Relaxed structures from a DFT study of a regular Al-Sn bond near the interface of amorphous Al2O3 on SnO(001)

They can include metastable forms and reference structures, such as a clean host or a free molecule. Learned potentials proposed many of the starting structures, and made any amorphous part.

A reaction's end (Al50HO123Sn48, charge +1), relaxed in r2SCAN+rVV10:
222
Lattice="10.7281 0 0 0 10.7281 0 0 0 28.4067" pbc="T T T"
Sn 9.927 4.769 1.628
Sn 7.122 7.413 1.633
Sn 9.691 10.148 1.644
Sn 7.066 1.998 1.654
Sn 1.736 2.052 1.7
Sn 4.498 4.648 1.658
Sn 1.806 7.463 1.852
Sn 4.282 10.015 1.877
O 8.522 3.407 2.685
O 5.646 0.618 2.841
O 0.291 0.771 2.825
O 3.198 6.043 2.814
O 5.881 5.984 2.796
O 8.567 6.094 2.772
O 0.333 8.831 2.808
O 8.317 0.744 2.923
O 5.836 3.299 2.91
O 3.157 3.358 2.893
O 0.467 3.453 2.91
O 0.533 6.146 2.908
O 5.699 8.658 2.852
O 8.387 8.781 2.853
O 2.953 0.685 2.965
O 3.012 8.705 3.155
Sn 7.224 4.696 3.918
Sn 4.423 2.018 4.039
Sn 9.748 2.103 3.963
Sn 1.833 4.718 4.02
Sn 4.502 7.291 4.045
Sn 9.778 7.448 3.966
Sn 7.048 10.069 4.006
Sn 1.584 10.139 4.074
Sn 1.748 1.977 6.491
Sn 7.107 1.96 6.479
Sn 4.522 4.611 6.485
Sn 9.888 4.684 6.471
Sn 1.769 7.343 6.487
Sn 7.135 7.331 6.48
Sn 4.351 9.977 6.494
Sn 9.713 10.043 6.485
O 5.695 0.584 7.597
O 0.333 0.658 7.619
O 3.165 3.281 7.634
O 8.53 3.329 7.575
O 3.18 5.963 7.594
O 8.545 6.012 7.62
O 5.714 8.634 7.623
O 0.345 8.703 7.595
O 3.01 0.599 7.672
O 8.372 0.651 7.705
O 0.477 3.341 7.681
O 5.848 3.268 7.713
O 0.505 6.025 7.69
O 5.867 5.953 7.659
O 3.036 8.642 7.731
O 8.399 8.692 7.686
Sn 4.433 1.924 8.783
Sn 9.79 1.992 8.762
Sn 7.212 4.637 8.764
Sn 1.843 4.652 8.773
Sn 4.452 7.287 8.774
Sn 9.815 7.353 8.774
Sn 1.668 10.01 8.781
Sn 7.033 10.004 8.781
Sn 1.779 1.845 11.235
Sn 4.585 4.53 11.231
Sn 9.915 4.532 11.174
Sn 7.056 7.288 11.217
Sn 9.702 10.034 11.249
Sn 7.1 1.882 11.291
Sn 1.848 7.267 11.256
Sn 4.328 9.919 11.336
O 3.233 3.165 12.323
O 8.572 3.255 12.334
O 3.222 5.869 12.324
O 8.571 5.935 12.266
O 5.681 0.532 12.432
O 0.31 0.596 12.373
O 0.529 3.256 12.4
O 5.908 5.896 12.427
O 0.534 5.958 12.449
O 0.303 8.631 12.36
O 5.698 8.586 12.445
O 2.986 0.514 12.521
O 8.355 0.562 12.519
O 5.891 3.221 12.541
O 8.373 8.594 12.489
O 3.005 8.548 12.595
Sn 9.792 7.257 13.269
Sn 1.926 4.501 13.475
Sn 4.432 1.883 13.637
Sn 9.82 1.943 13.576
Sn 7.25 4.58 13.554
Sn 4.468 7.193 13.615
Sn 7.014 9.949 13.62
Sn 1.637 9.959 13.644
O 10.625 4.898 15.719
Al 9.956 6.593 15.828
H 3.291 5.96 16.312
O 2.327 6.099 16.282
O 3.042 8.839 16.431
Al 1.464 4.543 16.636
O 0.136 7.944 16.66
O 2.645 3.423 17.043
O 8.747 5.942 16.976
Al 1.951 7.684 17.031
Al 9.593 4.387 17.166
O 0.582 1.636 17.295
O 8.956 10.691 17.3
O 8.695 2.946 17.555
Al 9.919 9.188 17.642
Al 3.897 9.777 17.59
O 5.831 4.019 17.693
Al 2.211 1.961 17.835
O 3.42 0.679 17.916
Al 9.726 1.468 17.876
O 8.353 8.448 17.922
O 5.678 9.368 17.967
O 0.342 4.704 18.098
Al 7.367 10.166 18.165
Al 7.007 2.952 18.365
O 4.33 6.68 18.477
Al 8.315 6.79 18.471
O 6.765 1.202 18.676
O 1.713 7.097 18.698
O 6.719 6.634 19.008
Al 5.486 7.899 19.014
Al 5.778 5.092 19.068
O 3.115 9.273 19.121
O 0.02 9.372 19.196
Al 0.517 5.901 19.438
O 9.614 1.197 19.599
O 9.471 6.145 19.617
O 2.214 1.903 19.693
Al 3.264 6.121 19.735
Al 3.046 0.242 19.843
O 7.148 4.053 19.801
O 7.703 10.059 19.942
Al 1.632 8.534 19.976
O 1.923 4.977 20.2
Al 6.462 0.754 20.458
O 4.603 5.127 20.456
Al 9.562 10.044 20.45
O 4.599 0.556 20.653
O 5.667 8.399 20.731
Al 2.115 3.269 20.826
O 0.555 7.248 20.822
Al 10.003 1.992 21.081
O 3.006 7.337 21.051
O 1.915 9.969 21.1
O 8.95 8.436 21.307
O 6.266 2.278 21.403
Al 9.421 6.652 21.406
Al 7.236 8.977 21.544
O 0.588 3.029 21.602
Al 7.271 3.855 21.589
O 10.085 0.365 21.834
O 3.587 3.139 21.805
O 8.867 3.114 21.837
O 7.87 5.777 21.91
Al 4.654 1.766 21.974
Al 4.468 7.901 21.952
Al 1.484 6.406 22.134
O 6.909 10.667 22.09
Al 4.353 4.806 22.262
O 10.586 5.552 22.373
O 4.99 6.461 22.757
Al 2.104 9.466 22.773
O 2.634 5.256 22.916
Al 10.118 3.866 22.955
O 6.032 4.29 23.017
O 3.861 9.196 22.988
O 6.909 8.209 23.104
Al 6.735 6.31 23.166
O 1.498 7.83 23.26
Al 10.511 0.549 23.558
Al 7.402 0.58 23.627
O 4.407 1.052 23.562
O 10.505 2.269 23.937
O 1.376 10.602 23.86
O 7.3 2.239 24.13
O 8.962 10.646 24.136
O 9.116 4.37 24.358
Al 4.675 9.948 24.384
O 4.009 3.649 24.645
Al 5.874 3.32 24.691
Al 2.66 4.796 24.656
O 6.424 10.367 24.827
O 7.153 6.595 24.865
Al 6.939 8.409 24.919
Al 1.451 7.424 24.974
Al 3.741 1.801 25.104
O 1.071 4.273 25.206
O 5.142 8.372 25.268
Al 8.391 2.949 25.449
O 2.893 6.41 25.43
O 10.671 6.695 25.482
Al 0.492 2.515 25.593
O 2.104 1.816 25.712
Al 10.086 5 25.72
O 3.608 10.591 25.651
O 1.429 8.894 25.837
Al 1.692 10.71 25.839
O 5.301 2.005 25.897
O 6.986 3.992 25.918
Al 9.104 10.566 25.93
O 10.698 0.568 25.984
O 8.47 8.831 26.038
Al 4.324 7.181 26.322
Al 6.328 0.712 26.44
O 8.031 1.159 26.425
Al 7.066 5.675 26.37
O 9.857 3.293 26.468
Al 9.589 7.523 26.692
O 8.772 5.943 26.879
O 5.547 6.189 27.012
O 3.427 8.219 27.45
Al 3.889 9.973 27.42
Al 1.598 8.668 27.634
O 5.543 10.462 27.595
O 2.132 10.391 27.708
O 10.667 8.139 27.905

A reaction's end (Al50HO123Sn48, charge +1), relaxed in r2SCAN+rVV10:
222
Lattice="10.7281 0 0 0 10.7281 0 0 0 28.4067" pbc="T T T"
Sn 10.02 4.727 1.637
Sn 7.175 7.343 1.646
Sn 9.741 10.104 1.65
Sn 7.157 1.927 1.669
Sn 1.826 1.973 1.707
Sn 4.599 4.548 1.666
Sn 1.855 7.379 1.836
Sn 4.336 9.918 1.869
O 8.631 3.363 2.684
O 5.715 0.523 2.829
O 0.362 0.718 2.839
O 3.272 5.942 2.786
O 5.96 5.89 2.82
O 8.643 6.051 2.778
O 0.371 8.778 2.794
O 3.268 3.26 2.909
O 0.575 3.401 2.909
O 5.74 8.564 2.877
O 8.426 8.736 2.854
O 3.023 0.589 2.988
O 8.383 0.704 2.983
O 5.947 3.205 2.951
O 0.605 6.091 2.963
O 3.047 8.598 3.165
Sn 7.322 4.625 3.93
Sn 4.513 1.914 4.048
Sn 9.839 2.059 3.973
Sn 1.935 4.644 4.022
Sn 4.548 7.195 4.046
Sn 9.839 7.405 3.97
Sn 7.1 10.001 4.017
Sn 1.64 10.054 4.074
Sn 1.848 1.883 6.508
Sn 7.201 1.879 6.504
Sn 4.647 4.502 6.507
Sn 10.01 4.645 6.482
Sn 1.845 7.252 6.504
Sn 7.205 7.252 6.508
Sn 4.415 9.861 6.525
Sn 9.777 10 6.504
O 5.769 0.476 7.609
O 3.294 3.159 7.641
O 8.655 3.284 7.556
O 3.291 5.849 7.586
O 8.648 5.964 7.639
O 0.402 8.653 7.585
O 3.078 0.477 7.711
O 0.404 0.603 7.669
O 0.598 3.284 7.686
O 5.974 5.845 7.723
O 5.762 8.522 7.677
O 8.45 8.65 7.689
O 8.446 0.615 7.779
O 5.98 3.163 7.779
O 0.616 5.971 7.767
O 3.085 8.518 7.782
Sn 4.529 1.813 8.809
Sn 9.885 1.96 8.771
Sn 1.972 4.557 8.791
Sn 7.347 4.555 8.783
Sn 4.519 7.167 8.806
Sn 9.895 7.316 8.797
Sn 1.726 9.914 8.806
Sn 7.099 9.924 8.812
Sn 1.877 1.776 11.245
Sn 9.959 4.418 11.15
Sn 7.188 1.776 11.334
Sn 4.779 4.403 11.321
Sn 7.163 7.196 11.271
Sn 9.778 10.021 11.287
Sn 1.986 7.128 11.446
Sn 4.386 9.766 11.357
O 3.399 2.976 12.339
O 8.688 3.191 12.301
O 8.903 5.902 12.339
O 5.75 0.392 12.412
O 0.383 0.634 12.389
O 0.686 3.353 12.42
O 3.435 5.672 12.445
O 0.302 8.633 12.401
O 3.055 0.367 12.513
O 6.15 5.767 12.524
O 5.739 8.443 12.472
O 8.368 8.565 12.501
O 8.423 0.516 12.612
O 6.031 3.075 12.665
O 3.072 8.412 12.701
O 1.014 6.212 13.205
Sn 9.772 7.362 13.471
Sn 9.917 1.923 13.638
Sn 2.196 4.22 13.638
Sn 4.55 1.696 13.674
Sn 7.427 4.459 13.656
Sn 4.619 7.072 13.743
Sn 1.701 9.906 13.696
Sn 7.056 9.87 13.663
H 1.447 6.563 14.01
O 10.468 4.641 15.624
Al 10.352 6.574 15.947
O 1.502 6.321 16.01
O 3.066 8.848 16.384
Al 1.342 4.598 16.573
O 0.084 8.231 16.687
O 8.88 6.091 16.926
Al 1.877 7.764 16.965
O 2.575 3.566 17.077
Al 9.491 4.421 17.096
O 8.864 0.086 17.299
O 0.526 1.716 17.283
O 8.597 3.006 17.556
Al 3.835 9.845 17.566
O 5.785 4.084 17.65
Al 9.835 9.329 17.654
Al 2.156 2.065 17.819
O 3.352 0.76 17.865
Al 9.667 1.566 17.877
O 0.239 4.788 18.046
O 8.273 8.576 17.959
O 5.613 9.45 17.965
Al 7.297 10.257 18.179
Al 6.927 3.014 18.368
Al 8.306 6.886 18.398
O 4.308 6.74 18.47
O 1.684 7.138 18.644
O 6.67 1.272 18.686
O 6.703 6.68 18.918
Al 5.701 5.176 19.014
Al 5.48 7.949 18.972
O 2.997 9.367 19.071
O 10.67 9.475 19.218
Al 0.45 5.967 19.389
O 9.552 1.293 19.595
O 9.407 6.229 19.599
O 2.155 1.982 19.674
Al 3.193 6.195 19.688
Al 2.967 0.318 19.82
O 7.049 4.118 19.794
Al 1.547 8.615 19.937
O 7.641 10.159 19.963
O 1.846 5.05 20.183
O 4.529 5.189 20.423
Al 6.386 0.822 20.463
Al 9.492 10.119 20.46
O 4.52 0.624 20.642
O 5.629 8.445 20.699
Al 2.049 3.347 20.811
O 0.5 7.321 20.779
O 2.946 7.406 21.018
Al 9.937 2.076 21.076
O 1.855 10.041 21.084
O 8.889 8.512 21.313
O 6.198 2.34 21.415
Al 9.355 6.725 21.377
Al 7.174 9.045 21.538
O 0.528 3.101 21.604
Al 7.199 3.929 21.572
O 10.011 0.449 21.831
O 3.518 3.209 21.796
O 8.801 3.197 21.83
O 7.807 5.848 21.897
Al 4.407 7.965 21.91
Al 4.578 1.832 21.964
Al 1.429 6.475 22.087
O 6.81 10.723 22.103
Al 4.292 4.881 22.223
O 10.526 5.633 22.355
O 4.93 6.533 22.73
Al 2.047 9.532 22.749
Al 10.057 3.949 22.938
O 2.575 5.328 22.892
O 5.966 4.364 23.01
O 3.806 9.255 22.964
O 6.85 8.276 23.1
Al 6.672 6.379 23.151
O 1.438 7.896 23.23
Al 10.448 0.619 23.545
Al 7.337 0.647 23.619
O 4.338 1.115 23.554
O 1.312 10.664 23.847
O 10.434 2.337 23.936
O 7.241 2.306 24.127
O 8.899 10.712 24.13
O 9.06 4.444 24.351
Al 4.619 10.014 24.355
O 3.945 3.712 24.641
Al 2.601 4.861 24.626
Al 5.814 3.39 24.677
O 6.364 10.434 24.829
O 7.092 6.661 24.857
Al 1.393 7.486 24.939
Al 6.884 8.473 24.909
Al 3.681 1.871 25.091
O 1.017 4.337 25.194
O 5.085 8.441 25.263
Al 8.337 3.02 25.432
O 2.836 6.474 25.404
O 10.62 6.76 25.476
Al 0.435 2.581 25.581
O 3.546 10.644 25.63
O 2.044 1.874 25.706
Al 10.035 5.065 25.71
Al 1.63 0.042 25.814
O 1.365 8.953 25.816
O 5.239 2.071 25.887
O 6.929 4.057 25.909
Al 9.043 10.633 25.919
O 10.64 0.626 25.987
O 8.423 8.895 26.043
Al 4.269 7.232 26.295
Al 6.266 0.78 26.429
O 7.97 1.22 26.427
Al 7.013 5.74 26.36
O 9.802 3.36 26.461
Al 9.545 7.585 26.69
O 8.72 6.008 26.877
O 5.491 6.252 27.006
O 3.368 8.267 27.426
Al 3.836 10.019 27.374
Al 1.554 8.717 27.598
O 5.468 10.548 27.598
O 2.09 10.433 27.706
O 10.639 8.174 27.914

A reaction's end (Al50HO123Sn48, charge +1), relaxed in r2SCAN+rVV10:
222
Lattice="10.7281 0 0 0 10.7281 0 0 0 28.4067" pbc="T T T"
Sn 9.986 4.717 1.649
Sn 7.132 1.917 1.681
Sn 1.799 2.01 1.719
Sn 4.568 4.575 1.677
Sn 7.162 7.328 1.656
Sn 9.723 10.102 1.665
Sn 1.837 7.421 1.843
Sn 4.319 9.947 1.873
O 8.597 3.337 2.698
O 0.344 0.735 2.83
O 5.936 5.896 2.839
O 3.249 5.992 2.79
O 8.619 6.024 2.8
O 0.358 8.795 2.822
O 5.696 0.529 2.853
O 5.912 3.21 2.938
O 3.235 3.307 2.925
O 0.54 3.418 2.934
O 0.582 6.109 2.932
O 5.724 8.572 2.855
O 8.414 8.709 2.862
O 3.005 0.633 2.982
O 8.366 0.676 2.984
O 3.036 8.647 3.167
Sn 7.289 4.613 3.946
Sn 9.814 2.051 3.987
Sn 1.902 4.682 4.032
Sn 9.824 7.395 3.983
Sn 7.081 9.986 4.025
Sn 4.485 1.941 4.059
Sn 4.532 7.223 4.052
Sn 1.628 10.09 4.084
Sn 1.826 1.935 6.528
Sn 7.174 1.854 6.516
Sn 4.603 4.53 6.524
Sn 9.972 4.622 6.51
Sn 7.202 7.225 6.519
Sn 1.832 7.3 6.527
Sn 4.407 9.9 6.53
Sn 9.77 9.971 6.522
O 5.756 0.476 7.648
O 0.394 0.618 7.632
O 8.616 3.233 7.579
O 3.258 5.912 7.605
O 5.769 8.527 7.64
O 3.072 0.55 7.704
O 3.251 3.229 7.693
O 0.563 3.302 7.736
O 5.947 5.843 7.721
O 8.626 5.919 7.679
O 0.583 5.988 7.74
O 8.457 8.592 7.718
O 0.397 8.662 7.652
O 8.431 0.556 7.77
O 5.933 3.159 7.752
O 3.091 8.59 7.793
Sn 4.506 1.843 8.831
Sn 9.861 1.922 8.784
Sn 7.298 4.526 8.804
Sn 1.93 4.61 8.817
Sn 4.519 7.207 8.805
Sn 9.882 7.287 8.821
Sn 7.089 9.895 8.822
Sn 1.728 9.972 8.824
Sn 9.977 4.322 11.182
Sn 7.033 7.16 11.241
Sn 1.885 1.83 11.331
Sn 4.707 4.418 11.333
Sn 2.067 7.217 11.316
Sn 9.818 10.079 11.262
Sn 7.166 1.725 11.367
Sn 4.378 9.838 11.431
O 8.662 3.079 12.344
O 8.717 5.73 12.301
O 0.383 0.637 12.393
O 3.338 3.115 12.449
O 3.371 5.817 12.379
O 8.386 8.428 12.429
O 0.356 8.704 12.409
O 5.755 0.39 12.531
O 0.626 3.275 12.509
O 6.041 5.753 12.542
O 0.745 6.013 12.532
O 5.737 8.441 12.478
O 8.435 0.408 12.603
O 3.067 0.465 12.593
O 5.993 3.072 12.621
O 3.074 8.487 12.752
Sn 9.9 7.191 12.998
Sn 7.373 4.436 13.639
Sn 2.033 4.49 13.588
Sn 4.523 1.783 13.736
Sn 9.911 1.873 13.672
Sn 7.107 9.785 13.673
Sn 4.555 7.101 13.753
Sn 1.727 9.911 13.784
H 9.652 7.147 14.706
O 10.594 4.741 15.625
Al 10.579 6.624 16.132
O 1.704 6.33 16.212
O 3.279 8.835 16.341
O 10.677 8.299 16.537
Al 1.439 4.594 16.593
O 8.947 6.087 16.937
Al 9.551 4.425 17.046
O 2.675 3.603 17.155
Al 2.654 7.471 17.188
O 8.876 0.081 17.306
O 0.575 1.78 17.252
O 8.655 2.995 17.498
Al 3.884 9.926 17.528
Al 9.812 9.292 17.61
O 5.832 4.003 17.67
Al 9.724 1.553 17.846
Al 2.198 2.092 17.827
O 3.409 0.818 17.857
O 8.23 8.571 18.017
O 5.632 9.481 17.973
O 0.268 4.774 18.054
Al 7.325 10.251 18.187
Al 7.022 2.95 18.331
O 4.075 6.952 18.298
Al 8.273 6.862 18.368
O 6.696 1.249 18.681
O 1.655 7.144 18.681
O 6.599 6.615 18.765
Al 5.46 7.954 18.901
O 2.96 9.398 18.995
Al 5.835 5.024 19.062
O 10.643 9.464 19.195
Al 0.431 5.965 19.391
O 9.591 1.314 19.569
O 9.378 6.235 19.595
O 2.152 1.968 19.677
Al 3.167 6.214 19.679
Al 2.967 0.311 19.811
O 7.155 4.053 19.798
Al 1.492 8.638 19.869
O 7.66 10.174 19.982
O 1.856 5.05 20.187
O 4.567 5.263 20.313
Al 9.496 10.103 20.45
Al 6.394 0.811 20.456
O 4.525 0.619 20.626
O 5.646 8.404 20.639
Al 2.062 3.346 20.796
O 0.491 7.322 20.782
O 2.972 7.401 21.009
Al 9.975 2.062 21.064
O 1.861 10.025 21.053
O 8.889 8.504 21.316
O 6.217 2.331 21.401
Al 9.367 6.721 21.374
Al 7.177 9.039 21.519
O 0.564 3.084 21.619
Al 7.246 3.893 21.599
O 3.575 3.237 21.719
O 10.025 0.433 21.814
O 8.84 3.17 21.835
Al 4.592 1.83 21.947
O 7.816 5.827 21.879
Al 4.431 7.966 21.885
Al 1.44 6.469 22.071
O 6.775 10.704 22.101
Al 4.311 4.891 22.181
O 10.54 5.617 22.342
O 4.948 6.521 22.684
Al 2.055 9.514 22.72
Al 10.091 3.93 22.941
O 2.598 5.316 22.862
O 3.82 9.254 22.933
O 5.972 4.354 22.982
Al 6.682 6.365 23.131
O 6.832 8.261 23.072
O 1.456 7.881 23.219
Al 10.452 0.594 23.536
O 4.33 1.118 23.532
Al 7.334 0.631 23.606
O 1.321 10.643 23.823
O 10.434 2.312 23.927
O 7.239 2.296 24.099
O 8.896 10.691 24.105
O 9.063 4.428 24.33
Al 4.619 10 24.341
O 3.948 3.694 24.621
Al 2.609 4.848 24.599
Al 5.812 3.374 24.664
O 7.098 6.648 24.833
O 6.362 10.419 24.814
Al 1.398 7.473 24.928
Al 6.879 8.459 24.889
Al 3.682 1.855 25.082
O 1.016 4.32 25.144
O 5.08 8.422 25.234
Al 8.342 3.004 25.411
O 2.839 6.455 25.386
O 10.623 6.746 25.454
Al 0.439 2.565 25.565
O 3.552 10.635 25.615
O 2.045 1.859 25.694
Al 10.034 5.053 25.69
Al 1.636 0.023 25.803
O 1.374 8.937 25.806
O 5.244 2.057 25.872
O 6.934 4.043 25.885
Al 9.043 10.614 25.898
O 10.641 0.602 25.956
O 8.419 8.878 26.018
Al 7.016 5.727 26.339
Al 4.268 7.221 26.281
Al 6.269 0.765 26.417
O 7.974 1.209 26.396
O 9.809 3.348 26.44
Al 9.545 7.571 26.67
O 8.722 5.992 26.851
O 5.494 6.238 26.977
O 3.374 8.256 27.414
Al 3.838 10.009 27.374
Al 1.554 8.704 27.596
O 5.477 10.524 27.578
O 2.09 10.424 27.687
O 10.636 8.161 27.89

A reaction's end (Al50HO123Sn48, charge +1), relaxed in r2SCAN+rVV10:
222
Lattice="10.7281 0 0 0 10.7281 0 0 0 28.4067" pbc="T T T"
Sn 7.117 1.919 1.685
Sn 1.779 1.986 1.723
Sn 4.561 4.568 1.677
Sn 9.976 4.69 1.653
Sn 7.166 7.327 1.656
Sn 9.71 10.083 1.671
Sn 1.835 7.393 1.836
Sn 4.308 9.947 1.875
O 8.582 3.325 2.709
O 5.679 0.536 2.848
O 0.327 0.701 2.837
O 5.937 5.902 2.825
O 3.249 5.976 2.794
O 8.62 6.013 2.789
O 5.721 8.58 2.841
O 0.357 8.76 2.808
O 5.896 3.217 2.94
O 3.219 3.289 2.906
O 0.523 3.383 2.938
O 0.584 6.073 2.917
O 8.412 8.697 2.876
O 2.988 0.614 2.983
O 8.349 0.665 2.97
O 3.038 8.631 3.144
Sn 7.279 4.615 3.949
Sn 9.798 2.026 3.996
Sn 1.893 4.656 4.031
Sn 4.535 7.219 4.046
Sn 9.828 7.37 3.983
Sn 7.07 9.983 4.027
Sn 4.469 1.937 4.06
Sn 1.619 10.059 4.083
Sn 1.803 1.882 6.524
Sn 7.162 1.863 6.52
Sn 4.599 4.521 6.522
Sn 9.963 4.576 6.508
Sn 1.853 7.248 6.52
Sn 7.216 7.232 6.513
Sn 4.41 9.888 6.526
Sn 9.77 9.938 6.519
O 5.744 0.492 7.636
O 0.383 0.553 7.643
O 8.596 3.222 7.608
O 3.271 5.875 7.634
O 5.788 8.543 7.634
O 0.418 8.6 7.617
O 3.058 0.511 7.702
O 8.42 0.544 7.736
O 0.541 3.235 7.728
O 3.229 3.191 7.653
O 0.595 5.918 7.71
O 5.958 5.86 7.691
O 8.633 5.908 7.651
O 8.472 8.583 7.733
O 5.911 3.177 7.756
O 3.113 8.553 7.771
Sn 4.487 1.833 8.82
Sn 9.848 1.882 8.802
Sn 7.291 4.54 8.805
Sn 1.921 4.553 8.807
Sn 4.543 7.197 8.809
Sn 9.901 7.245 8.807
Sn 1.729 9.913 8.812
Sn 7.093 9.901 8.817
Sn 10.004 4.396 11.246
Sn 1.841 1.749 11.296
Sn 4.699 4.427 11.314
Sn 1.987 7.144 11.258
Sn 7.196 7.166 11.306
Sn 9.763 9.895 11.271
Sn 7.161 1.778 11.362
Sn 4.431 9.816 11.387
O 0.443 8.491 12.298
O 0.366 0.452 12.399
O 3.303 3.07 12.383
O 8.64 3.122 12.409
O 0.687 5.808 12.414
O 3.359 5.776 12.395
O 8.713 5.803 12.365
O 5.734 0.433 12.512
O 8.407 0.429 12.538
O 0.601 3.119 12.505
O 6.041 5.791 12.513
O 5.819 8.483 12.488
O 3.036 0.409 12.571
O 5.959 3.115 12.637
O 3.122 8.449 12.628
O 8.516 8.466 12.575
Sn 9.979 7.125 13.325
Sn 2.017 4.417 13.535
Sn 9.888 1.8 13.64
Sn 1.703 9.816 13.611
Sn 4.493 1.779 13.701
Sn 7.358 4.463 13.651
Sn 4.574 7.094 13.683
Sn 7.115 9.829 13.678
O 10.557 4.672 15.626
Al 10.523 6.596 15.865
H 0.619 8.911 15.901
O 1.618 6.348 16.205
O 10.652 8.443 16.416
O 3.169 8.822 16.392
Al 1.392 4.583 16.581
O 9.025 6.184 16.903
Al 9.537 4.47 17.064
O 2.639 3.615 17.166
Al 2.685 7.384 17.187
O 8.845 0.139 17.311
O 0.572 1.72 17.275
O 8.641 3.04 17.523
Al 3.849 9.914 17.537
Al 9.781 9.39 17.641
O 5.821 4.038 17.679
Al 2.185 2.094 17.837
O 3.386 0.808 17.87
Al 9.71 1.602 17.863
O 8.248 8.597 17.958
O 5.615 9.48 17.953
O 0.252 4.728 18.079
Al 7.287 10.287 18.171
Al 7.001 2.975 18.338
O 4.087 6.913 18.3
Al 8.285 6.898 18.346
O 6.674 1.27 18.682
O 1.651 7.144 18.664
O 6.614 6.648 18.751
Al 5.446 7.967 18.905
O 3.001 9.388 19.039
Al 5.839 5.057 19.07
O 10.649 9.466 19.181
Al 0.429 5.956 19.374
O 9.58 1.317 19.582
O 9.373 6.25 19.571
O 2.152 1.973 19.688
Al 3.171 6.202 19.697
Al 2.969 0.317 19.823
O 7.148 4.074 19.803
Al 1.523 8.624 19.885
O 7.649 10.172 19.956
O 1.857 5.052 20.185
O 4.578 5.279 20.331
Al 6.391 0.824 20.461
Al 9.495 10.118 20.455
O 4.526 0.629 20.635
O 5.638 8.409 20.639
Al 2.059 3.351 20.803
O 0.488 7.319 20.768
O 2.964 7.415 20.999
Al 9.973 2.068 21.079
O 1.844 10.029 21.054
O 8.887 8.513 21.298
O 6.214 2.344 21.402
Al 9.359 6.726 21.36
Al 7.174 9.045 21.513
O 0.561 3.093 21.623
Al 7.241 3.905 21.603
O 3.575 3.25 21.722
O 10.024 0.438 21.822
O 8.836 3.183 21.833
O 7.808 5.844 21.87
Al 4.424 7.977 21.89
Al 4.59 1.843 21.953
Al 1.423 6.473 22.075
O 6.795 10.716 22.089
Al 4.309 4.899 22.198
O 10.527 5.624 22.332
O 4.939 6.533 22.691
Al 2.046 9.525 22.724
Al 10.085 3.939 22.946
O 2.589 5.327 22.858
O 3.812 9.267 22.931
O 5.973 4.37 22.985
Al 6.678 6.375 23.131
O 6.83 8.271 23.066
O 1.445 7.889 23.213
O 4.325 1.127 23.533
Al 7.33 0.638 23.608
Al 10.448 0.599 23.553
O 1.322 10.657 23.823
O 10.423 2.32 23.925
O 7.232 2.305 24.093
O 8.887 10.692 24.105
O 9.052 4.439 24.327
Al 4.608 10.006 24.349
O 3.944 3.705 24.611
Al 2.601 4.857 24.599
Al 5.807 3.383 24.668
O 7.097 6.659 24.829
O 6.354 10.428 24.807
Al 1.389 7.482 24.927
Al 6.873 8.469 24.888
Al 3.676 1.86 25.085
O 1.005 4.329 25.129
O 5.074 8.426 25.223
Al 8.336 3.008 25.411
O 2.83 6.465 25.381
O 10.611 6.755 25.442
Al 0.433 2.575 25.561
O 3.548 10.649 25.622
O 2.039 1.872 25.695
Al 10.021 5.064 25.689
Al 1.635 0.031 25.813
O 1.373 8.946 25.801
O 10.635 0.609 25.938
O 5.239 2.068 25.871
O 6.931 4.051 25.883
Al 9.036 10.618 25.9
O 8.41 8.885 26.015
Al 7.01 5.735 26.337
Al 4.261 7.231 26.277
Al 6.265 0.777 26.418
O 7.97 1.22 26.386
O 9.804 3.357 26.434
Al 9.537 7.577 26.667
O 8.717 5.998 26.843
O 5.484 6.241 26.963
O 3.37 8.265 27.408
Al 3.834 10.019 27.399
Al 1.551 8.706 27.596
O 5.48 10.524 27.568
O 2.078 10.43 27.683
O 10.632 8.166 27.877
